crystal  space group  case  method  calculated band gap E_g [eV]
Sc3CoPt2  P4/mmm, no. 123  -  PBEsol+DMFT  0.0
AuInS2  R-3m, no. 166  -  mBJ  1.9
TaCu2Al3  P4/mmm, no. 123  -  WC  0.0
MnOs2Al3  Cmmm, no. 65  in the MnFe2Al3 lattice  HSE06  0.0
Sr4MgTe5  R-3m, no. 166  -  HSE06  2.4
CdAlAsSe  R3m  on the lattice of ZnAlAsSe  HSEsol  2.5
Ba2ReH7  Cm, no. 8  -  vdW-DF3-opt2  1.4
CuAlSiSe4  I-4  -  DD-r2SCANH  3.4